Task: estimate the ωB97M-V//ωB97X-D3(BJ) result for gaseous SiCl(NH3) (name: amminechlorosilicon) (remark: not checked against measurements).
Answer: ionisation energy (vertical) 6.15 eV, AIE 6.01 eV, adiabatic electron affinity for forming the anion as weakly bound fragments 0.50 eV and VDE (anion optimizes to a loose complex of fragments) 1.50 eV